Simulation summary

L12 PtFe₃(111) surface, film thickness 4.2 Å by GGA-PBEsol → work function φ 4.9 eV
InTe [P63/mmc], (10-10) surface, 3.7 Å film by DFT-LDA → work function φ 4.3 eV
PdHfSi(010) surface [Pnma], film thickness 7.7 Å by r2SCAN meta-GGA → work function φ 4.4 eV
Fe2VSe4 [C2/m], sheet, 2 layers by rev-vdW-DF2 → work function φ 5.0 eV